Calculated properties

monoclinic C₁₂H₈N₂O₆S [P2₁]; r2SCAN+rVV10; average Bader volume of C 10.7 Å3; average Bader volume of H 5.9 Å3; average Bader volume of O 16.8 Å3; average Bader volume of N 6.7 Å3; average Bader volume of S 6.8 Å3
Zr4Ni2Al5 [P2/m]; r2SCAN; closest Ni–Ni contact distance 2.51 angstrom; minimum nickel–aluminum bond distance d_min 2.61 angstrom; minimum zirconium–nickel bond distance d_min 2.62 angstrom; closest Al–Al contact distance 2.69 angstrom
cubic Mg₃Ni₂₀P₆ [Fm3̄m]; r2SCAN; real part of the dielectric function at 633 nm -5.4; ε″(633 nm) 15
monoclinic Tl₂AgBiCl₆ [P2₁/c]; r2SCAN+rVV10; E_f -1.14 eV/atom